Calculated properties

Calculations on diffusion of the pair of substitutional Ti and a vacancy on Al sites along the (112)[1-10] symmetric tilt grain boundary in θ-CuAl2 with r2SCAN (remark: not checked against measurements; the defect's lowest form includes an antisite, and might come apart) yield a segregation energy relative to the same defect in bulk CuAl2 (negative = favourable) of -0.49 eV.